| Formula | Case | Theory | Remark | Nuclear quadrupole coupling constant C_Q of ⁷¹Ga [MHz] |
|---|---|---|---|---|
| InGaZnO4 in a low-density amorphous state at 5.53 g/cm³ | Ga atom (bonded to 4 O; 3.83 Å from the defect) at an O vacancy (charge +2; the missing O was bonded to 1 Ga and 2 Zn; nearest metals Zn at 2.2 Å, Ga at 2.3 Å, Zn at 2.5 Å, Zn at 3.1 Å and Ga at 3.7 Å) | HSE06 on r2SCAN geometries | such values missed their lab check; a learned potential made the glass | 11.5 |